Computed values

| formula | system | functional | remark | contribution of initial-state effects to the zinc 2p XPS shift compared with the same atom without the defect [eV] | final-state term of ΔE_B(Zn 2p) relative to the same atom in the defect-free model [eV] |
|---|---|---|---|---|---|
| amorphous InGaZn4O7 capped with amorphous Al2O3 | Zn atom (bonded to 3 O at 1.97 to 2.11 Å and 1 N at 2.05 Å; bonded to the added N; 0.4 Å into the amorphous InGaZn4O7 from the interface) at an O vacancy with 2 N in place of 2 O beside it (charge +3; spin moment 1 μB; 0.8 Å into the amorphous Al2O3 from the interface) in a stack | PBEsol ΔSCF on HSE06 geometries | atoms' shifts narrowly missed their lab check; one small model of the interface; includes a wider rearrangement of the stack; atoms move off their sites | 1.14 | -0.40 |